DFT results

## ZrTe4 (space group P4/mcc), same cell size and shape as TiTe4
PBEsol results
density of states within about 0.2 eV of the Fermi level: 0.277 states/eV per atom

## Au4RbCs5I2 (space group C2/m)
MACE-MPA-0 (machine-learned potential) results
volume: 51.4 Å³ per atom

## BiAu3Se4 (space group C2/m)
HISS results
volume: 23.8 Å³ per atom

## Au2CuY (space group I4/mmm), same cell size and shape as YPtAu2
r²SCAN results
mean distance to the nearest neighbour: 2.903 Å
mean distance from the Cu site to its 12 nearest neighbours: 2.986 Å

## Ta2N (space group P-31m)
LDA results
volume: 12.8 Å³ per atom

## ZnCd4Te5 (space group R3m)
HSE06 results
lattice constant a: 4.579 Å
lattice constant c: 56.28 Å
density: 5.622 g/cm³
mean distance to the nearest neighbour: 2.786 Å

## Al2InSc2N5 (space group R-3m)
PBEsol results
volume: 10.3 Å³ per atom

## HgNaCsS2 (space group I-4m2)
mBEEF results
theoretical band gap: 1.45 eV

## InZnAgTe3 (space group P1)
PBEsol results
remark: doubtful: the gap is so narrow that the bands may be crossed or inverted
theoretical band gap: 0.11 eV

## ZnSnPb2S4 (space group Pm)
PBEsol results
electron effective mass: 0.49 electron masses

## PbP2Te4 (space group R-3m)
rVV10 results
shear modulus (Hill average): 26.31 GPa
Young's modulus (Hill average): 65.32 GPa
elastic constant C11: 85.83 GPa
elastic constant C12: 20.00 GPa
elastic constant C13: 30.41 GPa
elastic constant C33: 51.97 GPa

## Ti3W2Al (space group P4/mmm)
BEEF-vdW results
density of states within about 0.4 eV of the Fermi level: 1.041 states/eV per atom